First-principles data

Formula & Case & Functional & Remark & Result \\
\hline
the reaction AlH3(N(CH3)3)* → AlH2(N(CH3)3)* + H* on Al-terminated Al3Ti(110) precovered with 3.6 N(CH3)2 per nm² & 1.4 nm² cell & harmonic transition-state theory on r2SCAN+rVV10//rev-vdW-DF2 & the same calculation in rev-vdW-DF2 missed its lab check on clean surfaces' barriers; the layer rearranges into a higher form than its reference, and a lower one may exist; any barrier to entering the layer is left out; may be too fast, as any rise to the separated fragments isn't counted & log10 of the reaction probability per collision from the gas (300 °C, if the layer doesn't block it) -2.0 \\
monoclinic HfO$_2$ & Ca-Ta pair (Ca$_\text{Hf}$–Ta$_\text{Hf}$), charge -2, spin 1/2, about C1 symmetry, nucleus: Hf with 7 O at 2.06 to 2.25 Å, 3.43 Å from the atom with the most spin & PBEsol on HSE06 geometries & - & net spin on the atom (in its Voronoi cell) 0.025 electrons \\
hexafluoroacetylacetone (enol) adsorbed on Ge(100)-(2×1), with one OH and one H on each dimer, and every OH on the same side of the row & molecular adsorption, coverage 0.78 nm⁻² & r2SCAN+rVV10 & at best metastable, as a reacted form is lower in r2SCAN+rVV10 & net Bader charge on the adsorbate -0.04 e; vacuum level shift on adsorption -0.08 eV \\
unbroken Si–N bond near the interface of nitrided SiO$_2$ on (001) silicon & 1.5 Å into the amorphous SiO2 from interface 1, total charge 0, reaction: Si-N + NH3 → Si-NH2 + H-N & HSE06 & one path at one site in one model; not checked against measurements & energy of the initial state relative to the neutral site alone and NH3 in the gas 1.59 eV; energy of the transition state relative to the neutral site alone and NH3 in the gas 2.37 eV; energy of the final state relative to the neutral site alone and NH3 in the gas 2.05 eV \\